Computed values

Formula & Symmetry & Case & Theory & Remark & Result \\
\hline
Y3Au2 intermetallic & P4/mbm & neutral point defect Vac_Y (14-fold site), 30-atom supercell & PBEsol & - & average outward breathing displacement of the defect's nearest neighbours -0.043 angstrom; largest displacement of a host atom 0.221 angstrom \\
BaCdAlSi2 & P3m1 & neutral Al vacancy, 30-atom cell & PBE & - & average outward breathing displacement of the defect's nearest neighbours -0.785 angstrom; largest displacement of a host atom 2.770 angstrom \\
Mo2W2S7Se & P3m1 & neutral point defect Vac_W (next to 3 S and 3 Se), 36-atom supercell & r²SCAN+D3(BJ) & - & average outward breathing displacement of the defect's nearest neighbours -0.015 angstrom; largest displacement of a host atom 0.129 angstrom \\
Fe9CoPt2 intermetallic & P2/m & neutral point defect Vac_Pt, 24-atom supercell & r2SCAN & doubtful: a label or description may not fit the structure that was computed & average outward breathing displacement of the defect's nearest neighbours -0.067 angstrom \\
HfTiSe4 & P-3m1 & neutral Ti-on-Hf antisite, 24-atom cell & PBE+D3(BJ) & - & average outward breathing displacement of the defect's nearest neighbours -0.070 angstrom; largest displacement of a host atom 0.070 angstrom \\
MoAs2 & I4/mmm & neutral As vacancy, 27-atom cell & PBE+D3(BJ) & - & average outward breathing displacement of the defect's nearest neighbours -0.098 angstrom; largest displacement of a host atom 1.303 angstrom \\
ordered In0.5Ga0.5P & Pmn2_1 & neutral point defect P_In, biaxially strained by -2.25% in the (001) plane, cell of 32 atoms & PBE & - & average outward breathing displacement of the defect's nearest neighbours -0.107 angstrom; largest displacement of a host atom 0.209 angstrom \\
cadmium zinc tin oxide CdZnSn2O6 & R3 & neutral point defect Vac_Sn (site 1 of 2), 40-atom supercell & PBE & - & average outward breathing displacement of the defect's nearest neighbours 0.218 angstrom; largest displacement of a host atom 0.353 angstrom \\